According to LDA, NaPb3Ta2O9 (P-3m1) (remark: doubtful: it includes the strain energy of another functional's geometry) has a formation enthalpy of -2.3 eV atom⁻¹.

According to PET-OMat-S (machine-learned potential), Co2PdFe2 (C2/m) has a formation enthalpy of 0.0 eV atom⁻¹.